{"compound": "LaAu2", "space_group": "#191", "system": "crystal structure from r2SCAN", "method": "LAK + Boltzmann transport with a constant mean free path", "remark": "not checked against measurements; the lattice has imaginary phonons at 295 K in one or more functionals", "transverse ordinary magnetoresistance Δρ/ρ_0 (three-axis mean, B × mean free path = 100 T·nm) [%]": 1.1, "transverse ordinary magnetoresistance Δρ/ρ_0 (three-axis mean, B × mean free path = 1000 T·nm) [%]": 37, "longitudinal orbital magnetoresistance Δρ/ρ at Bℓ = 100 T nm, averaged over three axes [%]": 0.44, "longitudinal orbital magnetoresistance Δρ/ρ at Bℓ = 1000 T nm, averaged over three axes [%]": 8.5}
{"compound": "Y5Ni2Bi", "space_group": "#140", "system": "crystal structure from r2SCAN", "method": "HSE06 + Boltzmann transport with a constant mean free path", "remark": "not checked against measurements", "transverse ordinary magnetoresistance Δρ/ρ_0 (three-axis mean, B × mean free path = 100 T·nm) [%]": 6.0, "transverse ordinary magnetoresistance Δρ/ρ_0 (three-axis mean, B × mean free path = 1000 T·nm) [%]": 120, "longitudinal orbital magnetoresistance Δρ/ρ at Bℓ = 100 T nm, averaged over three axes [%]": 3.1, "longitudinal orbital magnetoresistance Δρ/ρ at Bℓ = 1000 T nm, averaged over three axes [%]": 34}
{"compound": "LuNiB4", "space_group": "#55", "system": "after r2SCAN structural relaxation, unit cell with c < a < b", "method": "HSE06 + Boltzmann transport with a constant mean free path", "remark": "not checked against measurements", "transverse ordinary magnetoresistance Δρ/ρ_0 (three-axis mean, B × mean free path = 100 T·nm) [%]": 2.0, "transverse ordinary magnetoresistance Δρ/ρ_0 (three-axis mean, B × mean free path = 1000 T·nm) [%]": 51, "longitudinal orbital magnetoresistance Δρ/ρ at Bℓ = 100 T nm, averaged over three axes [%]": 1.2, "longitudinal orbital magnetoresistance Δρ/ρ at Bℓ = 1000 T nm, averaged over three axes [%]": 25}
{"compound": "Hf3P2", "space_group": "#62", "system": "r2SCAN-relaxed structure, b < c < a", "method": "r2SCAN + Boltzmann transport with a constant mean free path", "remark": "not checked against measurements", "transverse ordinary magnetoresistance Δρ/ρ_0 (three-axis mean, B × mean free path = 100 T·nm) [%]": 3.1, "transverse ordinary magnetoresistance Δρ/ρ_0 (three-axis mean, B × mean free path = 1000 T·nm) [%]": 59, "longitudinal orbital magnetoresistance Δρ/ρ at Bℓ = 100 T nm, averaged over three axes [%]": 1.2, "longitudinal orbital magnetoresistance Δρ/ρ at Bℓ = 1000 T nm, averaged over three axes [%]": 17}
{"compound": "YRhSn", "space_group": "P-62m", "system": "r2SCAN structure", "method": "r2SCAN + Boltzmann transport with a constant mean free path", "remark": "not checked against measurements", "transverse ordinary magnetoresistance Δρ/ρ_0 (three-axis mean, B × mean free path = 100 T·nm) [%]": 1.2, "transverse ordinary magnetoresistance Δρ/ρ_0 (three-axis mean, B × mean free path = 1000 T·nm) [%]": 33, "longitudinal orbital magnetoresistance Δρ/ρ at Bℓ = 100 T nm, averaged over three axes [%]": 0.48, "longitudinal orbital magnetoresistance Δρ/ρ at Bℓ = 1000 T nm, averaged over three axes [%]": 11}
{"compound": "ScCuSi", "space_group": "#189", "system": "crystal structure from r2SCAN", "method": "LAK + Boltzmann transport with a constant mean free path", "remark": "not checked against measurements", "transverse ordinary magnetoresistance Δρ/ρ_0 (three-axis mean, B × mean free path = 100 T·nm) [%]": 1.5, "transverse ordinary magnetoresistance Δρ/ρ_0 (three-axis mean, B × mean free path = 1000 T·nm) [%]": 57, "longitudinal orbital magnetoresistance Δρ/ρ at Bℓ = 100 T nm, averaged over three axes [%]": 0.55, "longitudinal orbital magnetoresistance Δρ/ρ at Bℓ = 1000 T nm, averaged over three axes [%]": 13}
{"compound": "Zr7P4", "space_group": "C2/m", "system": "r2SCAN structure, axes b < c < a", "method": "HSE06 + Boltzmann transport with a constant mean free path", "remark": "not checked against measurements", "transverse ordinary magnetoresistance Δρ/ρ_0 (three-axis mean, B × mean free path = 100 T·nm) [%]": 3.7, "transverse ordinary magnetoresistance Δρ/ρ_0 (three-axis mean, B × mean free path = 1000 T·nm) [%]": 91, "longitudinal orbital magnetoresistance Δρ/ρ at Bℓ = 100 T nm, averaged over three axes [%]": 1.9, "longitudinal orbital magnetoresistance Δρ/ρ at Bℓ = 1000 T nm, averaged over three axes [%]": 31}
{"compound": "TiP-type HfP", "space_group": "#194", "system": "crystal structure from r2SCAN", "method": "PBEsol + Boltzmann transport with a constant mean free path", "remark": "not checked against measurements", "transverse ordinary magnetoresistance Δρ/ρ_0 (three-axis mean, B × mean free path = 100 T·nm) [%]": 4.2, "transverse ordinary magnetoresistance Δρ/ρ_0 (three-axis mean, B × mean free path = 1000 T·nm) [%]": 110, "longitudinal orbital magnetoresistance Δρ/ρ at Bℓ = 100 T nm, averaged over three axes [%]": 2.4, "longitudinal orbital magnetoresistance Δρ/ρ at Bℓ = 1000 T nm, averaged over three axes [%]": 39}